According to DFT-HSE06, Te_As (site 1 of 4) in GaAl₄NAs₄ (Cm) (1-in-20 replacement) (remark: doubtful: it includes the strain energy of another functional's geometry) has an energy of substitution of 1.00 eV.

At the DFT-PBEsol level, Zr substituting for Hf in Hf2IrNi3Si4 (P-4m2) (1 in 8) shows an energy of substitution of -0.35 eV.

According to DFT-r2SCAN, In_Pd (4-fold site) in Sc₂IrPd₃Si₄ (C222) (1-in-9 replacement) (remark: doubtful) has an energy of substitution of 2.44 eV.

According to SevenNet-0 (machine-learned potential), W_Ni in NiSi₂ (Fm3̄m) (1-in-16 replacement) has an energy of substitution of 1.10 eV.

According to DFT-PBEsol, Pb_Cu in KCuS (Pnma) (1-in-8 replacement) (remark: doubtful) has an energy of substitution of 1.08 eV.

According to MACE-MPA-0 (machine-learned potential), C_N (next to 5 Ti and 1 Zr) in ZrTi₂Nb₂N₅ (I4mm) (1-in-25 replacement) has an energy of substitution of 1.28 eV.

According to r2SCAN+SOC, Ge_Ga in PdNiGa (P4/nmm) (1-in-8 replacement) (remark: doubtful: it includes the strain energy of another functional's geometry) has an energy of substitution of -0.12 eV.

At the DFT-HSE06 level, Pt_Hf (4-fold site) in Hf₃Si₂ (P4/mbm) (1-in-24 replacement) shows an energy of substitution of -0.10 eV.

According to DFT-r2SCAN, Cd_Ga in ordered Mg₂In₂.₅Ga₀.₅ (P4/mmm) (1-in-4 replacement) (remark: doubtful) has an energy of substitution of -0.16 eV.

At the SG4 level, Ag_Ir (site 1 of 2) in Zr₂MnIr₂CuAl₂ (P4̄m2) (1-in-8 replacement) (remark: doubtful: it includes the strain energy of another functional's geometry) shows an energy of substitution of 2.34 eV.

At the DFT-HSE06 level, S_P in BaPdP (P2₁3) (1-in-16 replacement) shows an energy of substitution of -0.68 eV.

According to PET-MAD-S 1.6 (machine-learned potential), Cd_Au (11-fold site) in Au₄Ag₇ (P6̄m2) (1-in-16 replacement) has an energy of substitution of -0.12 eV.

According to r2SCAN+D3(BJ)-ATM, In_Zn (site 2 of 2) in BeZn₄S₅ (I4̄m2) (1-in-20 replacement) (remark: doubtful: it includes the strain energy of another functional's geometry) has an energy of substitution of 2.30 eV.

At the DFT-PBEsol level, Ga_B in AlB2-type YB₂ (P6/mmm) (1-in-16 replacement) shows an energy of substitution of 1.11 eV.

At the DFT-r2SCAN level, Ti substituting for Bi (site 2 of 2) in monoclinic BaBiO3 (C2/m) (1 in 6) shows an energy of substitution of -6.28 eV.

According to DFT-HSE06, Ge_As in ordered InP₀.₅As₀.₂₅Sb₀.₂₅ (I4̄) (1-in-5 replacement) (remark: doubtful: it includes the strain energy of another functional's geometry) has an energy of substitution of 1.62 eV.

At the rVV10 level, In_Mg (site 2 of 2) in Mg₂ZnSn₅O₈ (Pmm2) (1-in-4 replacement) shows an energy of substitution of 2.83 eV.

According to DFT-HSE06, Fe_Ir (site 2 of 2) in VCrIr₆ (P6̄m2) (1-in-18 replacement) has an energy of substitution of 1.97 eV.

At the optB88-vdW level, Nb_V in zircon ScVO₄ (1-in-6 replacement) (remark: doubtful: it includes the strain energy of another functional's geometry) shows an energy of substitution of -0.04 eV.

According to DFT-r2SCAN, I_Se (next to 6 Pb) in MgPb₂Se₃ (P3̄m1) (1-in-12 replacement) (remark: doubtful) has an energy of substitution of 1.18 eV.

At the PET-OMat-S (machine-learned potential) level, Si_Ge in La₃GeS₂ (P3̄m1) (1-in-4 replacement) shows an energy of substitution of 0.40 eV.

According to PET-OMat-S (machine-learned potential), Mg substituting for Al in ZnAl2Se4 (I-42m) (1 in 10) has an energy of substitution of 0.18 eV.

At the r2SCAN+SOC level, Ga_B in Sc₂Rh₅ZnB₂ (P4/mbm) (1-in-8 replacement) (remark: doubtful: it includes the strain energy of another functional's geometry) shows an energy of substitution of 1.16 eV.

According to vdW-DF-cx, Al_Zn (site 5 of 6) in MgZn₆Te₇ (R3m) (1-in-18 replacement) (remark: doubtful: it includes the strain energy of another functional's geometry) has an energy of substitution of 1.04 eV.